Within r2SCAN with spin-orbit coupling, hexagonal BaSb₂Te₄ in P6₃mc (temperature: 300, doping: 20) is found to have a conductivity mass with 10²⁰ electrons per cm³ at 300 K of 0.62 mₑ, a peak power factor with electrons at 300 K for 10 fs of 2.1 μW/(cm K²), a peak power factor with electrons at 300 K for 10 fs along the best axis of 3.1 μW/(cm K²), a conductivity mass with 10²⁰ holes per cm³ at 300 K of 1.09 mₑ, a peak power factor with holes at 300 K for 10 fs of 3.2 μW/(cm K²) and a peak power factor with holes at 300 K for 10 fs along the best axis of 4.5 μW/(cm K²).

hexagonal NaNbTe₂ in P6₃/mmc (temperature: 300, doping: 20) was studied in r2SCAN with spin-orbit coupling, where its conductivity mass with 10²⁰ electrons per cm³ at 300 K equals 0.59 mₑ, its peak power factor with electrons at 300 K for 10 fs equals 19.4 μW/(cm K²), its peak power factor with electrons at 300 K for 10 fs along the best axis equals 27.4 μW/(cm K²), its conductivity mass with 10²⁰ holes per cm³ at 300 K equals 0.73 mₑ, its peak power factor with holes at 300 K for 10 fs equals 10.3 μW/(cm K²) and its peak power factor with holes at 300 K for 10 fs along the best axis equals 13.1 μW/(cm K²).

orthorhombic Mg₂CdSb₂ in Ibca (temperature: 300, doping: 20) was studied in r2SCAN with spin-orbit coupling, where its conductivity mass with 10²⁰ electrons per cm³ at 300 K equals 0.31 mₑ, its peak power factor with electrons at 300 K for 10 fs equals 1.6 μW/(cm K²), its peak power factor with electrons at 300 K for 10 fs along the best axis equals 1.9 μW/(cm K²), its conductivity mass with 10²⁰ holes per cm³ at 300 K equals 0.57 mₑ, its peak power factor with holes at 300 K for 10 fs equals 6.0 μW/(cm K²) and its peak power factor with holes at 300 K for 10 fs along the best axis equals 6.3 μW/(cm K²).

Within r2SCAN with spin-orbit coupling, K3Cu3W2S7 in P21 (temperature: 300, doping: 20) is found to have a conductivity mass with 10²⁰ electrons per cm³ at 300 K of 0.68 mₑ, a peak power factor with electrons at 300 K for 10 fs of 9.0 μW/(cm K²), a peak power factor with electrons at 300 K for 10 fs along the best axis of 14.3 μW/(cm K²), a conductivity mass with 10²⁰ holes per cm³ at 300 K of 1.59 mₑ, a peak power factor with holes at 300 K for 10 fs of 16.0 μW/(cm K²) and a peak power factor with holes at 300 K for 10 fs along the best axis of 49.1 μW/(cm K²).

Within r2SCAN, triclinic Fe₃Al₂Si₃ in P1̄ (temperature: 300, doping: 20) is found to have a conductivity mass with 10²⁰ electrons per cm³ at 300 K of 3.47 mₑ, a complexity factor with 10²⁰ electrons per cm³ at 300 K of 2.3, a peak power factor with electrons at 300 K for 10 fs of 16.6 μW/(cm K²), a peak power factor with electrons at 300 K for 10 fs along the best axis of 25.5 μW/(cm K²), a ratio of the best axis's peak power factor with electrons at 300 K to the worst axis's at that doping of 4.2 and a conductivity mass with 10²⁰ holes per cm³ at 300 K of 0.77 mₑ.

Within r2SCAN with spin-orbit coupling, Hf5Ir2Cu3AlSn4 in P1 (temperature: 300, doping: 20) is found to have a conductivity mass with 10²⁰ electrons per cm³ at 300 K of 0.60 mₑ, a peak power factor with electrons at 300 K for 10 fs of 9.1 μW/(cm K²), a peak power factor with electrons at 300 K for 10 fs along the best axis of 17.0 μW/(cm K²), a conductivity mass with 10²⁰ holes per cm³ at 300 K of 1.24 mₑ, a peak power factor with holes at 300 K for 10 fs of 12.5 μW/(cm K²) and a peak power factor with holes at 300 K for 10 fs along the best axis of 13.3 μW/(cm K²).